Simulation summary

With r²SCAN with HSE06 band edges, we obtain for the Ti₃Ga–Ge(110) interface (remark: this method failed its lab check) an Ec − EF at the interface of 0.55 eV and an EF − Ev at the interface of 0.10 eV.

With r²SCAN+rVV10 with HSE06 band edges, we obtain for P42/mnm TaO2(100) on P21/c Mg3P2O8(011) (remark: this method failed a lab check: a barrier's change between two metals on one substrate) an Ec − EF at the interface of 2.78 eV and an EF − Ev at the interface of 4.47 eV.